DFT results

r2SCAN+SOC predicts that Ti3VAl2C2 in P3m1, trigonal (remark: doubtful: the average over energy may be far from the value at the Fermi level itself, and can even change the other way) has a D(E) averaged from about 0.2 eV below to about 0.2 eV above EF of 0.408 states/eV per atom.
HISS+SOC gives SrIrNiZn in R3m, rhombohedral a D(E) averaged from about 0.2 eV below to about 0.2 eV above EF of 0.366 states/eV per atom and a ⟨vF⟩ of 5.908 10⁵ m/s.
HSE06 gives WMoPt2 in P4/mmm, tetragonal (on the lattice of WMoRh2) a D(E) averaged from about 0.2 eV below to about 0.2 eV above EF of 0.593 states/eV per atom.
r2SCAN predicts that BaIr2Ni in R3m, rhombohedral has a D(E) averaged from about 0.2 eV below to about 0.2 eV above EF of 0.930 states/eV per atom and a ⟨vF⟩ of 1.107 10⁵ m/s.
r2SCAN+SOC gives VGa in Cmcm, orthorhombic (+1.5% biaxial strain in the (001) plane, other dimensions held) a D(E) averaged from about 0.2 eV below to about 0.2 eV above EF of 0.501 states/eV per atom, a ⟨vF⟩ of 2.894 10⁵ m/s, a ΔE vs. the undeformed cell of 6.527 meV per atom and a mean in-plane stress (negative in compression) of 4.782 GPa.
PBEsol predicts that Lu3TeS2 in P-3m1, trigonal has a D(E) averaged from about 0.2 eV below to about 0.2 eV above EF of 0.484 states/eV per atom, a shear modulus (VRH average) of 43.49 GPa, an E_VRH of 113.1 GPa, a stiffness matrix element C11 of 151.8 GPa, a stiffness matrix element C12 of 53.80 GPa and a stiffness matrix element C13 of 75.73 GPa.
PBEsol+SOC predicts that Ca2Rh3Cd in R-3m, rhombohedral (on the lattice of Ca2Rh3Zn) has a D(E) averaged from about 0.2 eV below to about 0.2 eV above EF of 0.712 states/eV per atom.
r2SCAN gives Ni5SiAs in P4/mmm, tetragonal (-0.5% uniaxial strain along [001]) a D(E) averaged from about 0.2 eV below to about 0.2 eV above EF of 0.561 states/eV per atom, a ΔE vs. the undeformed cell of 0.099 meV per atom and a tension-positive uniaxial stress of -0.430 GPa.